DFT results

r2SCAN+rVV10 gives an MFM capacitor at 0 V (ferroelectric: Pca21 Hf0.5Zr0.5O2 (001), both electrodes: Si-terminated CoSi2 (001)) (8 cation planes thick, ordered alloy, fluorite-type CoSi2 strained to fit the film, abrupt single-domain model, polarization counted from cubic fluorite, with 1/2 O added and 1/2 H added for each outermost cation at its top interface, polarized toward the top interface, at the interface that the polarization points toward) (remark: not checked against measurements; the electrode is strained by up to 5.1%; an electrode reconstructed) an areal density of contacts between hafnium in the film and silicon in the electrode of 15.1 per nm², a shortest contact distance between film Hf and electrode Si atoms of 3.26 Å, a mean contact distance d(Hf_film–Si_electrode) of 3.32 Å, an areal density of contacts between zirconium in the film and silicon in the electrode of 15.1 per nm², a shortest contact distance between film Zr and electrode Si atoms of 3.29 Å and a mean contact distance d(Zr_film–Si_electrode) of 3.30 Å.